Simulation summary

TaW3S5Te3 [#156], -1.5% biaxial strain in the (0001) plane by rev-vdW-DF2 → density of states within about 0.4 eV of the Fermi level 0.256 states/eV per atom, energy relative to the unstrained cell 6.877 meV/atom, mean in-plane stress, positive in tension -3.558 GPa
Ti2Nb2FeAl7 [#44] by DFT (r2SCAN) → density of states within about 0.4 eV of the Fermi level 0.555 states/eV per atom